Calculated properties

With DFT (r2SCAN), we obtain for YSc4Mg15 (P4/mmm) an electron occupation of the 4d subshell per yttrium atom of 3.0, a normalized first moment of the occupied Y 4d projected density of states about EF of -1.01 eV, an electron occupation of the 3d subshell per scandium atom of 2.3 and a normalized first moment of the occupied Sc 3d projected density of states about EF of -0.81 eV.